Q: What does hybrid DFT (HSE06) give for O interstitial in amorphous In-Zn-O (In:Zn = 1:3) (remark: a learned potential made the glass; not checked against measurements; it may sooner change its charge at some sites; a lower hop is often missed)?
A: The standard deviation over sites of the lowest single-hop barrier (charge -2, the spare oxide ion moves on) is 0.29 eV.